We ran DFT (r2SCAN) on B2 CoFe (Pm-3m) and found that its density of states within about 0.2 eV of the Fermi level is 0.411 states/eV per atom, its mean Fermi velocity is 5.339 10⁵ m/s, its spin polarisation near the Fermi level is -33.62 % and its largest spin moment on one atom is 3.012 μB. Experimentally, it has an ordered moment of 2.9 μB (for Fe, ordered alloy, neutron diffraction and magnetometer).
We ran DFT (PBEsol) on TiSiO4 (C2) (+1% biaxial strain in the (010) plane) and found that its energy relative to the unstrained cell is 0.344 meV/atom and its mean in-plane stress, positive in tension is 0.505 GPa.
When ordered Hf0.25Ti0.75O2 (P2) ((001) in-plane biaxial strain of +2.25%) is calculated with PET-OMAD-S (machine-learned potential), the volume is 10.9 Å³/atom.
We ran DFT (PBE) on a sheet of TlGaSeTe (remark: doubtful) and found that its electron affinity is 4.08 eV.
We ran MACE-MPA-0 (machine-learned potential) on MgHfSi (P63/mmc) and found that its volume is 17.5 Å³/atom.
We ran BLYP on Mg2ZnO3 (P-3m1) (uniaxial strain ε = -2.4% along [0001]) and found that its calculated smallest direct gap is 3.104 eV.
We ran DFT (PBE) on Nb2CoInS2 (Pm) ((001) in-plane biaxial strain of +3%) and found that its density of states within about 0.2 eV of the Fermi level is 0.510 states/eV per atom, its energy relative to the unstrained cell is 10.87 meV/atom and its mean in-plane stress, positive in tension is 3.038 GPa.
We ran DFT (PBEsol) on HfVSi4 (Amm2) (on the lattice of HfTiSi4) and found that its calculated band gap is 0.00 eV.
We ran rev-vdW-DF2 on a sheet of TiMoTe4 (uniaxial Δa/a0 = -2%, with a the shortest lattice vector) (remark: doubtful) and found that its work function is 5.07 eV.
We ran DFT (PBE) on IrFe2Ni (P3m1) and found that its formation energy is 0.08 eV/atom.
We ran PET-MAD-S 1.6 (machine-learned potential) on W3MoO12 (P4) and found that its lowest optical phonon at the zone centre (negative if imaginary) is -151.8 cm⁻¹.
We ran DFT (PBE) on ordered Si0.5Ge0.3Sn0.2 (R3m) ((0001) in-plane biaxial strain of -0.75%) and found that its density of states within about 0.2 eV of the Fermi level is 0.069 states/eV per atom, its energy relative to the unstrained cell is 1.406 meV/atom and its mean in-plane stress, positive in tension is -1.153 GPa.
When CdSe (P3221) is calculated with HSE06@PBE, the calculated band gap is 1.05 eV. Measurements on CdSe (hexagonal, P63mc) find a band gap of 1.74 eV.
When In4GaP3As2 (R3m) (-1.2% biaxial strain in the (0001) plane) is calculated with GFN1-xTB (tight binding), the energy relative to the unstrained cell is 2.454 meV/atom and the mean in-plane stress, positive in tension is -1.284 GPa.
We ran DFT (PBEsol) on ErNbO4 (I-4m2) ((001) in-plane biaxial strain of +3%) and found that its spin polarisation near the Fermi level is -100 %, its largest spin moment on one atom is 2.854 μB and its mean in-plane stress, positive in tension is 7.631 GPa.
When ZrCo6Si2Ge4 (P-6m2) is calculated with DFT (LDA), the volume is 12.1 Å³/atom.
When Sr2TeCl2 (Ibam) is calculated with DFT (PBE), the mean electron effective mass is 0.44 m_e.
When MgMnSSe (Pmm2) is calculated with PW91+U (remark: not the ground state), the mean electron effective mass is 0.19 m_e.
When CdZr2NiIn (Cmmm) is calculated with SCAN (remark: doubtful: it includes the strain energy of another functional's geometry), the formation energy is -0.42 eV/atom.
We ran SCAN on GaIn4P4As (R3m) (remark: doubtful: it includes the strain energy of another functional's geometry) and found that its formation energy is -0.32 eV/atom.
We ran DFT (LDA) on TlMnO3 (R3c) and found that its density of states within about 0.4 eV of the Fermi level is 0.319 states/eV per atom, its spin polarisation near the Fermi level is 5.04 % and its largest spin moment on one atom is 3.506 μB.
When CdZnSe2 (P-3m1) is calculated with DFT (LDA), the hole mass (harmonic mean over directions) is 0.749 m_e.
When ScYAl2As4 (I4/mmm) is calculated with SevenNet-0 (machine-learned potential), the shear modulus (Hill average) is 27.16 GPa, the Young's modulus (Hill average) is 73.46 GPa, the elastic constant C11 is 170.2 GPa, the elastic constant C12 is 47.70 GPa, the elastic constant C13 is 38.06 GPa and the elastic constant C33 is 158.3 GPa.
When KLaRu2O6 (I-42m) ((001) in-plane biaxial strain of -1.5%) is calculated with LAK, the net magnetic moment is 0.40 μB/atom.
We ran WC on Cd2SeTe (R-3m) (+1.2% uniaxial strain along [0001]) and found that its density of states within about 0.2 eV of the Fermi level is 0.311 states/eV per atom and its mean Fermi velocity is 4.905 10⁵ m/s.
We ran PBEsol+U on ordered PbZr0.5Ti0.5O3 (P4/mmm) and found that its calculated band gap is 2.22 eV.
We ran PBE+D3(BJ) on GaS (P63mc) and found that its formation energy is -0.73 eV/atom. Experiment gives GaS (P63/mmc) a formation enthalpy of -46.4 kcal/mol (298 K, combustion calorimetry).
We ran DFT (PBE) on Ta2O5 (Pmmn) (-1% biaxial strain in the (001) plane) and found that its longest distance from Ta to its first shell of neighbours is 2.202 Å and its strain normal to the (001) plane is 0.624 %.
When La2RuAlO6 (P4/mmm) is calculated with PET-OMat-S (machine-learned potential), the volume is 11.8 Å³/atom.
When fcc Al (initial structure: fcc) is calculated with DFT (LDA), the bulk modulus is 85 GPa. As measured, it has a bulk modulus of 75.5 GPa (293 K, 99.99% purity).
We ran DFT (LDA) on TiGe (F-43m) (remark: doubtful: the gap is so narrow that the bands may be crossed or inverted) and found that its calculated band gap is 0.10 eV.
When GaAlAs2 (P-4m2) (-1.5% biaxial strain in the (001) plane) is calculated with r2SCAN+D3(BJ), the volume is 22.2 Å³/atom.